DFT results

Crystal, Symmetry, Method, Density of states within about 0.4 eV of the Fermi level [states/eV per atom]
NbZnCd2, P4/mmm, GGA-PBEsol, 0.439